According to r2SCAN+rVV10, bilayer PtS2 (antiparallel, midway between AbC AcB and AbC BaC) (1 GPa out-of-plane compression, bottom-to-top site notation, anions capitalized) (remark: not checked against measurements) has a relative stacking energy (enthalpy) with AbC AcB set to zero of 31.32 meV per unit cell and a vertical separation between the closest atomic planes of neighboring layers of 2.910 angstrom.

At the r2SCAN+rVV10 level, an antiparallel bilayer of HfS2 with its upper layer shifted 1/6 of the cell's long diagonal from AbC CbA stacking (under a vertical pressure of 8 GPa, sites lettered from the bottom, anions in capitals, AbC AcB is at 1/3) (remark: not checked against measurements) shows a relative stacking energy (enthalpy) with AbC AcB set to zero of 174.16 meV per unit cell, a vertical separation between the closest atomic planes of neighboring layers of 2.778 angstrom and a Δφ (electrostatic potential in vacuum, above minus below) of 14.8 mV.

At the r2SCAN+rVV10 level, an antiparallel bilayer of SnSe2 with its upper layer shifted 1/6 of the cell's long diagonal from AbC CbA stacking (under a vertical pressure of 4 GPa, sites lettered from the bottom, anions in capitals, AbC AcB is at 1/3) (remark: not checked against measurements) shows a relative stacking energy (enthalpy) with AbC AcB set to zero of 191.74 meV per unit cell, a vertical separation between the closest atomic planes of neighboring layers of 3.028 angstrom and a Δφ (electrostatic potential in vacuum, above minus below) of 30.3 mV.